Simulation summary

PBEsol gives a neutral scandium-on-cobalt antisite defect in ScCoIn5 (space group P4/mmm, No. 123) (simulation box of 28 atoms) a density of electronic states g(E) within roughly 0.4 eV on either side of the Fermi level of 0.527 states/eV per atom.
r²SCAN predicts that a neutral iron-site vacancy in FeCo4Ga3 (space group R-3m, No. 166) (pure-element reservoirs, 32-atom supercell) (remark: doubtful) has a formation energy of 2.42 eV.
optPBE-vdW predicts that the (10-10) ZrAgAl surface (space group P-62m, No. 189) (17.6 Å thick film) has a calculated electronic band gap of 0.00 eV.
PBEsol+DMFT gives MgNi2AsO6 (space group R3, No. 146) a largest paramagnetic-state d-shell local moment at long times of 1.686 μ_B and a max. d-shell μ_inst of 1.818 μ_B.
r²SCAN predicts that tin on the germanium site (site 7 of 7) in ordered Ge3.5Si2.5C (space group R3m, No. 160) (1 of 21 replaced) has a density of electronic states g(E) within roughly 0.4 eV on either side of the Fermi level of 0.075 states/eV per atom.
r²SCAN predicts that the (010) Cs2NaVO4 surface (space group P21/m, No. 11) (15.3 Å thick film) has a calculated lowest direct bandgap of 4.030 eV.
PET-OMat-S (machine-learned potential) predicts that iodine on the tellurium site in ordered BeSe0.5Te0.5 (space group I-42d, No. 122) (1 of 16 replaced) has a substitution energy of 0.91 eV.
PET-OMat-S (machine-learned potential) predicts that the (100) AgSnBi surface (space group I4mm, No. 107) (6.7 Å thick film) has an E_surf of 0.33 J/m².
HISS gives the (100) W8Cr surface (space group I4/mmm, No. 139) (9.4 Å thick film) (remark: doubtful: it includes the strain energy of another functional's geometry) an E_surf of 4.76 J/m².
PBEsol predicts that a neutral cobalt-site vacancy (next to 6 Al and 2 Ti) in TiCo6Al5 (space group Cmmm, No. 65) (simulation box of 36 atoms) has a density of electronic states g(E) within roughly 0.4 eV on either side of the Fermi level of 0.530 states/eV per atom.
B3PW91 gives ScGa2CrO6 (space group R3, No. 146) a cell volume per atom of 10.3 Å^3/atom.
HSE03 predicts that a neutral hafnium-on-titanium antisite defect in ordered Hf0.25Zr0.5Ti0.25N (space group P3m1, No. 156) (simulation box of 32 atoms) has a density of electronic states g(E) within roughly 0.4 eV on either side of the Fermi level of 0.234 states/eV per atom.
HSE06 gives ordered Mg0.75Hg0.25Se (space group Cm, No. 8) a hole effective mass (harmonic mean over directions) of 0.352 m_0.
PET-OMat-S (machine-learned potential) predicts that Rh6CrReAs8 (space group Cm, No. 8) has an aggregate shear-wave velocity V_S of 2.473 km s⁻¹ and a Debye temperature Θ_D from the average sound velocity of 328.0 K.
PBEsol predicts that α-PbO2-type GeO2 has an isotropic shear modulus μ (Hill approximation) of 133.4 GPa, a polycrystalline Young's modulus (Hill) of 337.6 GPa, a Voigt-Reuss-Hill Poisson ratio ν_VRH of 0.266, a longitudinal acoustic velocity (polycrystalline average) of 8.164 km s⁻¹, an aggregate shear-wave velocity V_S of 4.611 km s⁻¹ and a Debye temperature Θ_D from the average sound velocity of 727.9 K. In experiments on GeO2 (amorphous), the shear modulus is 18 GPa and the longitudinal speed of sound is 3.61 km/s (290 K). In experiments on GeO2 (amorphous, vitreous), the Young's modulus is 43.3 GPa (298 K) and the Poisson's ratio is 0.197 (298 K). In experiments on GeO2 (rutile, P42/mnm), the transverse speed of sound is 4.9 km/s (298 K) and the Debye temperature is 773.3 K (293 K, from elastic constants, Hill average of single-crystal elastic constants, ultrasonic pulse).
r²SCAN predicts that the (11-20) surface of Hf3O (space group P6322) (11.0 Å film) has a work function φ of 3.44 eV.
r²SCAN predicts that a neutral carbon-site vacancy (site 1 of 4) in ordered Ge0.75Si0.25C (space group Pm, No. 6) (simulation box of 32 atoms) has an average outward displacement of the defect's nearest neighbors of 0.492 Å and a greatest distance moved by any host atom of 0.783 Å.
LDA gives a sheet of RuInI6 (space group C2) (1 layer) a largest local spin magnetic moment μ_spin of 0.693 μ_B.
HISS gives the (010) BeZnTe2 surface (space group Cm, No. 8) (6.2 Å thick film) a calculated lowest direct bandgap of 2.686 eV.
r2SCAN+SOC predicts that the (110) surface of TiV4Pt5 (space group P4/mmm) (7.6 Å film) has a density of electronic states g(E) within roughly 0.2 eV on either side of the Fermi level of 1.176 states/eV per atom.
MACE-MPA-0 (machine-learned potential) gives Sr3InO (space group P63/mmc, No. 194) a bulk modulus B_0 of 33 GPa.
PET-MAD-S 1.6 (machine-learned potential) gives a neutral fluorine-site vacancy in a sheet of Ti2CF2 (pure-element reservoirs, 45-atom supercell) a formation energy of 5.65 eV.
HSE06 gives Ga5ScN6 (space group C2/m, No. 12) a cell volume per atom of 9.7 Å^3/atom.
PBEsol predicts that MgCd4O5 (space group I4/mmm) has a density of electronic states g(E) within roughly 0.2 eV on either side of the Fermi level of 0.166 states/eV per atom.
HSE06 gives manganese on the germanium site (site 2 of 2) in alpha-Ge3N4 (1 of 12 replaced) a calculated energy separation between the highest filled and lowest empty states of 1.620 eV, a net magnetic moment of the simulation cell (spin only) of 3 μ_B and a largest local spin magnetic moment μ_spin of 2.611 μ_B.
r²SCAN gives a neutral gold-on-palladium antisite defect in Pd2Au3In3 (space group P31m, No. 157) (simulation box of 24 atoms) an average outward displacement of the defect's nearest neighbors of 0.031 Å and a greatest distance moved by any host atom of 0.106 Å.
HSEsol+SOC gives the (110) V2Ir3Al surface (space group P4/mmm, No. 123) (3.9 Å thick film) (remark: doubtful: it includes the strain energy of another functional's geometry) an E_surf of 3.14 J/m².
HSE06 gives fluorine on the sulfur site (6-fold site) in Nb3S4 (space group P63/m, No. 176) (1 of 16 replaced) a density of electronic states g(E) within roughly 0.4 eV on either side of the Fermi level of 0.294 states/eV per atom.
SOGGA predicts that Ba2IrPtGe (space group P4/nmm, No. 129) has a density of electronic states g(E) within roughly 0.4 eV on either side of the Fermi level of 0.419 states/eV per atom.
r²SCAN predicts that palladium on the germanium site in thortveitite-type Sc2Ge2O7 (1 of 6 replaced) (remark: doubtful) has a calculated widest DOS gap near the Fermi level E_F of 2.013 eV.
r²SCAN predicts that the (100) surface of La5AuSn2 (space group Pbam) (12.1 Å film) has an average nearest-neighbour interatomic distance of 3.133 Å, a separation of the film's two opposite outermost atomic planes of 11.42 Å and a minimum interatomic distance of 2.973 Å.
LDA (VWN) gives In2PbF4 (space group I4/mmm, No. 139) a hole effective mass (harmonic mean over directions) of 1.858 m_0.